First-principles data

With DFT-r2SCAN, we obtain for interstitial H at the Σ5 (310)[001] symmetric tilt grain boundary in CsCl-type NiAl (most stable interstitial site, one solute atom per 0.78 nm²) (remark: not checked against measurements) a ΔE_seg (bulk interstitial reference in NiAl, negative = segregation favored) of -0.80 eV.